DFT results

- Y2.167Dy0.833Co2Ge4 [C2/m], randomly substituted solid solution: DFT-r2SCAN mean magnitude of the sphere-integrated spin moment per Co atom, omitting 4f moments 1.20 μB